Calculations on the reaction Ti(CH3CH(CH3)O)3(CH3C(CH3)O)* → Ti(CH3CH(CH3)O)3* + CH3C(CH3)O* on Si/Ti-terminated Ti5Si3(0001) with optB88-vdW//rev-vdW-DF2 (remark: the same calculation in rev-vdW-DF2 missed its lab check; the program warned about an electronic state) yield a reaction barrier measured from the adsorbed reactant of 0.30 eV.
With DFT-HSE06, we obtain for the S-Sn pair ($\mathrm{S_{Si}}$–$\mathrm{Sn_{Si}}$) in Si (charge +1, spin 1/2, about C3v symmetry, nucleus: Si with 4 Si at 2.35 to 2.36 Å, 8.12 Å from the atom with the most spin, mean of 3 alike) (remark: probably depends on the cell's size) a local spin population from Voronoi analysis of 0.004 electrons, an integrated s spin density inside the atomic PAW sphere of 0.001 electrons and a PAW-sphere p spin population of the atom of 0.001 electrons.
With RPBE//rev-vdW-DF2, we obtain for the surface step HCl_ads → Cl_ads + H_ads on Mo$_3$Si(110) (Si-terminated) with 8.9 C per nm² preadsorbed (1.35 nm² surface supercell) (remark: the surface itself rearranges; may include a further rebuilding of the surface; the clean surface's value is doubtful) a coverage-induced shift of the transition-state energy from its clean-surface value, both relative to the gas phase of 0.35 eV.
With transition-state theory on ωB97M-V//r2SCAN+rVV10, we obtain for the reaction O-Ti(OEt)3* + H2O → O-Ti(OH)(OEt)2* + EtOH (co-reactant's ligand exchange; following O-H* + Ti(OEt)4 → O-Ti(OEt)3* + EtOH; the grafted Ti is bonded to one O and one OH of the surface) on hydroxylated anatase TiO$_2$(001), OH_t density = 4.7 nm⁻² (t = terminal) (surface cell area 1.28 nm²) (remark: r2SCAN+rVV10 missed its lab check on barriers) a log10 r (r in s⁻¹ per free site), from the gas phase at 1 Torr and 100 °C of -1.3, a log10 r (r in s⁻¹ per free site), from the gas phase at 1 Torr and 200 °C of -0.7, a log10 r (r in s⁻¹ per free site), from the gas phase at 1 Torr and 300 °C of -0.3, a log10 r (r in s⁻¹ per free site), from the gas phase at 1 Torr and 400 °C of 0.0, a log10 of the rate constant in s⁻¹ from the adsorbed state at 100 °C of 4.0 and a log10 of the rate constant in s⁻¹ from the adsorbed state at 200 °C of 5.9.
Calculations on initially bare Cu2O(111), after adsorbing 9.7 HBr per nm² (1.24 nm² cell) with r2SCAN+rVV10 (remark: a rebuilt layer, which a real surface needn't reach) yield a mean QTAIM charge of added bromine bonded to 2 neighbouring Cu, with at least one such neighbour more than 0.6 Å above it of -0.53 e and an average Br-Cu bond length for added Br bonded to 2 Cu (at least one of them more than 0.6 Å above the Br) of 2.395 Å.
Calculations on the polar Pca2₁ phase of ZrO$_2$ with 6.25 cat.% Y and H on 3.12% of anion sites (fully relaxed, single Zr$_{30}$Y$_2$O$_{62}$H$_2$ SQS) with DFT-HSE06 (remark: not checked against measurements) yield a theoretical E$_g$ (counting any defect levels) of 5.50 eV.
With PBEsol ΔSCF on r2SCAN+rVV10 geometries, we obtain for an N atom (in C6H14N; bonded to 2 C, and to Al of the surface) of the adsorbed product of the step SiH3(NiPr2) → SiH3* + NiPr2* on bare Al(111) (coverage 0.91 per nm²) (remark: its lab check passed, but had no case like this; the product may have lower forms) a N 1s binding energy (referenced to the Fermi level, calibrated to one measured line) of 397.27 eV.
Calculations on RuCp2 adsorbate on the bare Ti(0001) surface (molecular adsorbate, areal density 0.84 nm⁻²) with r2SCAN+rVV10 (remark: partly dissociated, with a bond stretched by over 18%; may include a change of the slab's magnetic state; the slab's magnetism is unchecked; the slab's magnetism is probably much exaggerated) yield a shortest interfacial Ru-Ti bond, adsorbate Ru to substrate Ti of 2.19 Å, a maximum change in Ru–C bond length upon adsorption of 2.455 Å, a maximum change in C–C bond length upon adsorption of 0.117 Å and a maximum change in C–H bond length upon adsorption of 0.021 Å.
Calculations on the reaction Ni* + 2 Cl* + NMe3(g) → NiCl2(NMe3)(g) at the added Ni atom (originally bonded to 4 Cl) on NiCl2(10-14) with one added NiCl2 unit (1.44 nm² cell) with r2SCAN+rVV10 (remark: not checked against measurements) yield an overall reaction energy per atom removed of -0.01 eV.
With DFT-r2SCAN, we obtain for Rh interstitial in a-MgSiO$_3$ (charge state q = +1, arithmetic mean over cells) (remark: a learned potential made the glass) a Rh Bader charge, initial configuration of migration of 0.51 e, a M$_{tot}$ at the migration IS of 1 μ_B, a first-neighbor distance of Rh at the starting point of the migration path of 2.11 Å and an E$_{strain}$(IS) of the amorphous host, migration of 0.74 eV.
With RPBE on r2SCAN geometries, we obtain for a substitutional Fe impurity at the Mo site ($\mathrm{Fe_{Mo}}$) in MoP (P$\bar{6}$m2) (remark: not checked against measurements) a defect formation energy of dissolved Fe, chemical potentials fixed by bulk Fe and bulk Mo of 1.13 eV.
With r2SCAN+rVV10, we obtain for the ligand transfer F* + Sn(acac)2 → acac* + SnF(acac), which hands acac to a top Hf atom (originally bonded to 5 F and 1 O) on amorphous HfO$_2$ surface with an F coverage of 6.7 nm⁻² (surface unit cell of 1.19 nm²) (remark: one patch of a glass that a learned potential made; the surface is metastable, as it has a lower form) a zero-point correction to the adsorption energy before reaction of 0 eV and a change in zero-point energy from the separated reactants to the separated products of 0.00 eV.
Calculations on Al on Si's site next to Si on C's site in 4H-SiC (P63mc) (4H polytype, charge 0, spin 1/2, on the quasi-cubic site of C and the quasi-cubic site of Si, about C3v symmetry, nucleus: Si with 3 Si at 2.16 to 2.17 Å and 1 Al at 2.36 Å, part of the defect and with the most spin) with DFT-HSE06 (remark: the isotropic part lacks core polarization) yield a weakest principal silicon-29 hyperfine coupling of -73.0 MHz, a middle principal silicon-29 HFC value by magnitude of -73.0 MHz and a largest-magnitude principal value of the ²⁹Si hyperfine tensor of -260 MHz.
Calculations on Ge$_3$N$_4$ (P6$_3$/m) (structure type β-Si$_3$N$_4$, tensile axis ∥ [2$\bar{1}$$\bar{1}$0], other σ$_{ij}$ = 0) with DFT-r2SCAN yield a minimum eigenvalue of the acoustic tensor at 17.5% tensile strain of 36.4 GPa.
Calculations on diffusion of interstitial C in Ta$_4$N$_3$ (I4/mmm) (C displaces a lattice N atom and takes its site en route, slowest direction [001]) with PBEsol + harmonic transition-state theory on rescaled r2SCAN geometries and vibrations (remark: not checked against measurements; a lower path may have been missed) yield a log₁₀ D (D in m²/s) at 100 °C of -68.8, a log₁₀ D (D in m²/s) at 400 °C of -40.2, a log₁₀ D (D in m²/s) at 800 °C of -26.9, an Arrhenius activation energy E$_a$ of diffusion at 400 °C of 4.75 eV and a log10 of the diffusion pre-exponential factor D$_0$ (m²/s) at 400 °C of -4.6.
With rev-vdW-DF2, we obtain for HCOO adsorbed on the (211) face of iridium already covered with 1.6 cyclopentadienyl ligands per square nanometer (1.82 nm² surface supercell) a nearest-neighbour O_ads–Ir_surf distance of 2.08 Å, an oxygen–carbon bond length in the adsorbate of 1.27 Å and a carbon–hydrogen bond length in the adsorbate of 1.10 Å.
Calculations on O interstitial near the m-ZrO$_2$(001)/a-SiO$_2$ interface (2.4 Å into the monoclinic ZrO2 from interface 1, bonded to 1 O at charge +2, bonded to 1 Si + 1 Zr at charge -2) with HISS (remark: one site in one model; shallow levels aren't counted; includes a wider rearrangement of the stack; the defect moves or rebonds away from this site; its depth differs with its charge) yield a favored charge state at E$_F$ = E$_V$ of monoclinic ZrO$_2$ of 2 e and a stable q for E$_F$ = CBM of monoclinic ZrO$_2$ of -2 e.
With DFT-HSE06, we obtain for the F-Ge pair ($\mathrm{F_{O}}$–$\mathrm{Ge_{Al}}$) in corundum (Al$_2$O$_3$) (charge +1, spin 1/2, about C1 symmetry, nucleus: O with 3 Al at 1.85 to 1.99 Å and 1 Ge at 1.89 Å, 1.89 Å from the atom with the most spin) (remark: this charge is never the stable one) a PAW-sphere p spin population of the atom of 0.088 electrons.
With LAK ΔSCF on r2SCAN geometries, we obtain for a Zn atom (with a share of the trapped electrons; neighbours O at 1.95, 2.02 and 2.10 Å; nearest metal In at 2.69 Å; 1.61 Å from the defect) at an O vacancy (charge 0; the missing O was bonded to 2 In and 2 Zn; nearest metals Zn at 1.6 Å, In at 1.9 Å, In at 2.4 Å, Zn at 2.6 Å and Ga at 3.3 Å) in amorphous In-Ga-Zn oxide (In:Ga:Zn = 1:1:2) (remark: not checked against measurements; a learned potential made the glass) a zinc 2p core-level binding energy minus its mean value in the film without defects of -0.01 eV.
Calculations on the gas-phase reaction GaCl2(O2CH) → GaCl2 + O2CH with a collision-limit estimate on CCSD(T)//PBE0-D3(BJ) (remark: not checked against measurements; a large T1 diagnostic; the program warned about an electronic state) yield a maximum possible log10 k∞ at 200 °C, k∞ in s⁻¹ of -30.7, a maximum possible log10 k∞ at 300 °C, k∞ in s⁻¹ of -22.0 and a maximum possible log10 k∞ at 400 °C, k∞ in s⁻¹ of -15.8.
With transition-state theory on RPBE//r2SCAN+rVV10, we obtain for the reaction PH2C(CH3)3(g) → PHC(CH3)3* + H* (dissociative adsorption; PHC(CH3)3 goes to the Al atom and H to the Sb atom) at two bonded surface atoms (bare Al and bare Sb) on clean AlSb (110) facet (surface cell area 1.61 nm²) (remark: r2SCAN+rVV10 missed its lab check on barriers) a log10 of the rate constant in s⁻¹ from the adsorbed state at 400 °C of 2.7, a log10 of the rate constant in s⁻¹ from the adsorbed state at 550 °C of 4.6 and a log10 of the rate constant in s⁻¹ from the adsorbed state at 700 °C of 5.9.
With DFT (LDA), we obtain for a bilayer of GaSe-type GaInS2 (S-Ga-In-S from the bottom) on PtSe2 sliding from AbC AbbA to AbC BccB stacking (sites lettered from the bottom, anions in capitals, strained to a common lattice) (remark: not checked against measurements) a peak interlayer shear stress (out of AbC AbbA stacking) of 689 MPa.
Calculations on a ferroelectric o-phase (Pca21) Hf$_{0.5}$Zr$_{0.5}$O$_2$ (001) layer between two grounded Ti-terminated TiN (111) contacts (d = 10 cation planes, ordered cation sublattice, B1-phase TiN strained to be commensurate with the film, one domain, abrupt junctions, P referred to the cubic fluorite parent phase) with RPBE on r2SCAN+rVV10 geometries (remark: the same calculation in r2SCAN+rVV10 missed its lab check; includes any change in the interface's bonding) yield a change in the interfacial barrier E$_C$ − E$_F$ on ferroelectric switching (P away from minus toward the electrode) of 0.43 eV.
Calculations on Ir interstitial in a-Zn$_2$SiO$_4$ (charge state +1, ground-state site in each structural model, averaged over models) with DFT-r2SCAN (remark: a learned potential made the glass) yield a QTAIM charge of Ir of 0.52 e and a total magnetic moment of 0.0 μ_B.
With PBEsol ΔSCF on r2SCAN+rVV10 geometries, we obtain for a C atom (bonded to 3 H and C; C-C 1.47 Å) of intact adsorbed acetylacetone (enol) on partially F-terminated AlN(0001) (three F to every four top Al atoms) (at a coverage of 1.00/nm²) (remark: its lab check passed, but had no case like this; the slab has an unscreened polarization field; the slab's own field lowers the top's lines by roughly 0.55 eV against the substrate's; a bond of the surface opens) a C 1s binding energy (referenced to the vacuum level of the adsorbate-free surface, calibrated to one measured line) of 290.58 eV.
Calculations on the reaction Zr(CH3O)* + H* → Zr* + CH3OH* on Al-terminated D023-ZrAl3(110) with rev-vdW-DF2 (remark: the saddle is only one stage's, and another may be higher; DFT didn't follow the whole path) yield a d$_{TS}$(Zr-O), breaking bond of 3.04 Å, an O-H bond length in the transition state (forming bond) of 0.98 Å, a ν‡ (magnitude of the imaginary frequency, fixed slab) of 40 cm⁻¹, a net atomic Bader charges summed over the adsorbate in the transition state of 0.48 e and a zero-point energy correction to the forward activation energy of 0.14 eV.
With PBEsol on r2SCAN geometries, we obtain for Na interstitial in a-WSi$_2$ (largest interstitial voids as initial sites, relaxed, arithmetic mean over sites) (remark: not checked against measurements; a learned potential made the glass) an E$_{sol}$ vs. bulk Na of 0.95 eV.
Calculations on the band of the antisymmetric La-O stretch of OH bonded to three La (mixed with the bend of OH bonded to three La; 2 modes per cell) at the reacting site after the step O-H* + MoO2Cl2 → O-MoO2Cl* + HCl on hexagonal La$_2$O$_3$(0001) hydroxylated to 10.0 OH groups per nm² (1.2 nm² supercell) with DFT-PBEsol (remark: one of several forms of this termination; the product may have lower forms) yield an average bond length for the stretching mode of 2.468 Å.
Calculations on polar orthorhombic (Pca21) Hf0.5Zr0.5O2 with Sn on 6.25% of the cation sites ((001) film at -2% biaxial strain, one quasi-random Hf15Zr15Sn2O64 cell, uniform polarization reversal with oxygen crossing the cation planes, through Pbcm) with r2SCAN+rVV10 (remark: this method missed its lab check; real films switch at far lower fields) yield a forward intrinsic coercive field (maximum-slope estimate from the switching path) of 15.1 MV/cm and an intrinsic E$_c$ from the steepest slope of the path (backward) of 15.2 MV/cm.
Calculations on the recoil ejection of CuBr from the surface of initially clean Cu(111) with 4.6 Br atoms added per nm² (whole CuBr group kicked away from the surface along its normal, ligands shared with neighbours included, 9 Cu-Cu and 2 Br-Cu surface bonds, Cu 2.02 Å below the topmost atom, 0.66 nm² slab cell at 0 K, single trajectory, 5.127 eV recoil) with r2SCAN molecular dynamics yield a sum of the sphere-projected local magnetic moments on the CuBr at 234.66 fs of 0.00 μ_B and a sum of the sphere-projected local magnetic moments on the CuBr at 342.28 fs of 0.00 μ_B.
Calculations on a Zn atom (bonded to 5 O; 2.97 Å from the defect) at interstitial H (charge -1; as H on metal; nearest metals In at 1.8 Å, In at 2.1 Å, Zn at 3.0 Å, In at 3.1 Å and In at 3.4 Å) in amorphous In-Ga-Zn-O (In:Ga:Zn = 4:1:1) with DFT-r2SCAN (remark: such values missed their lab check; a learned potential made the glass; usually not the lowest form at this charge) yield a ⁶⁷Zn NQCC (C_Q) of 20.7 MHz and an EFG asymmetry parameter η of 0.87.
Calculations on the reaction O-Cr(acac)2* + H2O → O-Cr(OH)(acac)* + Hacac (co-reactant's ligand exchange; following O-H* + Cr(acac)3 → O-Cr(acac)2* + Hacac; the grafted Cr is bonded to one O and one OH of the surface) on hydroxylated α-cristobalite SiO$_2$(101) with 4.9 single silanols per nm² (surface cell area 1.63 nm²) with transition-state theory on rev-vdW-DF2//r2SCAN+rVV10 (remark: r2SCAN+rVV10 missed its lab check on barriers; a lower path may exist; the products lie above the transition state; the saddle may be that of another motion) yield a log10 r (r in s⁻¹ per free site), from the gas phase at 1 Torr and 100 °C of -3.4, a log10 r (r in s⁻¹ per free site), from the gas phase at 1 Torr and 200 °C of -2.3, a log10 r (r in s⁻¹ per free site), from the gas phase at 1 Torr and 300 °C of -1.7, a log10 r (r in s⁻¹ per free site), from the gas phase at 1 Torr and 400 °C of -1.2, a log10 of the rate constant in s⁻¹ from the adsorbed state at 100 °C of -2.1 and a log10 of the rate constant in s⁻¹ from the adsorbed state at 200 °C of 1.0.